Computed values

[PET-MAD-S 1.6 (machine-learned potential)] CsKH₂F₄ (I422, #97) (remark: doubtful: the cell and its end members may not have kept one structure): mixing energy relative to KHF₂ and CsHF₂ in the I4/mcm structure = 33.36 meV per atom